| Compound | System | Method | Remark | Computed mean energy of the Pb s level in the gap (above the valence band edge) [eV] | Computed bottom of the Pb s level in the gap (above the valence band edge) [eV] | Computed top of the Pb s level in the gap (above the valence band edge) [eV] | Filling of the Pb s level in the gap [%] | Share on Pb of the Pb s level in the gap [%] |
|---|---|---|---|---|---|---|---|---|
| crystalline InGaZnO₄ (R3m) containing 7.7×10²⁰ cm⁻³ of substitutional Pb on 6.25% of the Zn positions | periodically doped crystal, Ga and Zn segregated by layer, neutral dopants in a Cs configuration, cell held at the pristine r2SCAN size and shape, no spin-orbit interaction | r2SCAN | not checked against measurements | 1.23 | 1.19 | 1.26 | 100 | 27 |